Ni3Pt2 (R-3m, No. 166); r2SCAN; volume: 12.9 Å³/atom
BaCo2N2 (I4/mcm, No. 140); r2SCAN; unscreened plasma energy of free electrons: 1.96 eV; lowest plasmon: 11.15 eV; sunlight absorbed by an opaque piece: 56 %; daylight through a 10 nm film: 35 %; mean interband ε2 from 800 to 2500 nm: 19
CaCu2F8 (I422, No. 97); r2SCAN; electron mass (in the ab plane): 7.6 m_e; electron mass (along c): 2.2 m_e
AuAlTe (C2/m, No. 12); r2SCAN+rVV10; plasma frequency: 1.54 eV; rms Fermi velocity: 5.23 ×10⁵ m/s; resistivity times mean free path: 115 ×10⁻¹⁶ Ω m²; lowest plasma frequency: 1.33 eV; highest plasma frequency: 1.67 eV; resistivity times mean free path along best axis: 104 ×10⁻¹⁶ Ω m²
LaTaON2 (Fmmm, No. 69); r2SCAN; electrons per atom (filled shells, O 2p): 4.8; band centre from the valence band top (filled shells, O 2p): -4.78 eV; electrons per atom (filled shells, N 2p): 4.1; band centre from the valence band top (filled shells, N 2p): -2.41 eV
Ag2MoO4 (Fd-3m, No. 227); r2SCAN; highest NQR line (O): 0.536 MHz
Ni5GaAl4 (P4/mmm, No. 123); r2SCAN; bulk modulus: 178 GPa
C12H16CoN6O2S2 (P-1, No. 2); r2SCAN+rVV10; site moments (Co): 2.59 μB